compound; space group; functional; result
monoclinic Cr1 Ga2 Mo1 O6; C2/c, No. 15; r²SCAN+U and HSE06; "ν of the strongest IR band 461 1/cm; integrated intensity of the strongest infrared absorption band 1341 km/mol; total infrared absorption intensity 6671 km/mol; highest polar LO phonon frequency 779 1/cm"
SrMgAsF; P4/nmm; r2SCAN meta-GGA; constant-volume specific heat capacity at 298 K 0.447 J/g·K